Calculated properties

When Sr2CdB2O6 (space group C2/m) is calculated with PBEsol (remark: doubtful), the reciprocal of the direction-averaged inverse hole effective mass is 1.529 m_e.

We ran r2SCAN on CsRbAsBr5 (space group Imm2) and found that its reciprocal of the direction-averaged inverse hole effective mass is 1.997 m_e, its highest Gamma-point phonon wavenumber of the calculated cell is 274.2 1/cm and its ΔE_mix vs. I4mm Cs2AsBr5 and I4mm Rb2AsBr5 is 2.600 meV/atom.

We ran WC on Cs3La2ScS6 (space group Cm) (remark: doubtful) and found that its reciprocal of the direction-averaged inverse hole effective mass is 0.856 m_e.

When Cd6SeS3Te2 (space group C2) is calculated with BEEF-vdW, the reciprocal of the direction-averaged inverse hole effective mass is 0.186 m_e and the ΔE_mix vs. I-4m2 Cd3Se2Te and I-4m2 Cd3S2Te is 1.371 meV/atom.

When Na2HPS4 (space group Cm) is calculated with r2SCAN, the reciprocal of the direction-averaged inverse hole effective mass is 1.540 m_e and the highest Gamma-point phonon wavenumber of the calculated cell is 2491 1/cm.

When AlBAs2 (space group P-4m2) is calculated with r2SCAN, the reciprocal of the direction-averaged inverse hole effective mass is 0.232 m_e.

When Pb4SnS4Se (space group R3m) is calculated with r2SCAN+rVV10 (remark: doubtful), the reciprocal of the direction-averaged inverse hole effective mass is 0.109 m_e.

When NaScMnCl6 (space group P312) is calculated with PBEsol (remark: doubtful), the reciprocal of the direction-averaged inverse hole effective mass is 3.140 m_e.